Computed values

NbNiSi4 (space group R-3m, no. 166) by PBE (remark: doubtful: it includes the strain energy of another functional's geometry) => formation energy from the elements -0.24 eV/atom
BaSr2Hf3O9 (space group P-3m1, no. 164) by r²SCAN => CBM effective mass 0.48 m0
ordered Si0.5Ge0.5 (space group P-6m2, no. 187), under biaxial strain of -0.8% in the (0001) plane by Tersoff (force field) => energy relative to the unstrained structure 1.731 meV atom⁻¹, average in-plane stress (tensile positive) -1.647 GPa
FeCoPtRh (space group Pmmm, no. 47) by BLYP (remark: doubtful: it includes the strain energy of another functional's geometry) => formation energy from the elements -0.03 eV/atom
YTiAl2O6 (space group I-42m, no. 121), in the YLuAl2O6 lattice by PBE => mean nearest-neighbour distance 1.968 angstrom, average distance from the Ti site to its 4 nearest neighbors 2.149 angstrom
LaYAl2O6 (space group I-42m), at 1.5 GPa by PBEsol => CBM effective mass 0.62 m0
cubic perovskite BaTiO3, -3.6% [110] uniaxial strain, lateral dimensions fixed by PBEsol => calculated E_g 1.70 eV; vs expt.: unstrained BaTiO3 (Pm-3m): band gap = 3.41 eV (thermal gap from high-temperature equilibrium conductivity (above 600 C), conductivity minimum vs PO2)
Sc3AlO6 (space group Cm, no. 8) by MACE-MPA-0+D3(BJ) (machine-learned potential) => isotropic shear modulus μ (Hill approximation) 53.49 GPa, Young's modulus E in the Hill approximation 142.6 GPa, isotropic Poisson ratio (VRH) 0.333, polycrystalline longitudinal sound velocity 7.769 km/s, transverse sound velocity v_t of the polycrystalline aggregate 3.892 km/s, elastic Debye temperature θ_D 565.7 K